We ran r²SCAN+U on Na4Cu2O3 [Cmcm] (temperature: 300) and found that its lattice thermal conductivity in its best direction at 300 K by the Boltzmann equation in r2SCAN+U is 4.16 W/(m K), its mean lattice thermal conductivity with one isotope of each element at 300 K by the Boltzmann equation in r2SCAN+U is 3.84 W/(m K), its share of the heat-carrying phonons' scattering that is by four-phonon collisions at 300 K by the Boltzmann equation in r2SCAN+U is 10.2 %, its free path beyond which half of the heat is carried at 300 K by the Boltzmann equation in r2SCAN+U is 26.4 nm, its lattice thermal conductivity along a at 300 K by the Boltzmann equation in r2SCAN+U is 3.63 W/(m K) and its lattice thermal conductivity along b at 300 K by the Boltzmann equation in r2SCAN+U is 4.16 W/(m K).
We ran r²SCANh on As16 Si9 Te4 Zn10 [I-4] and found that its theoretical band gap is 1.94 eV.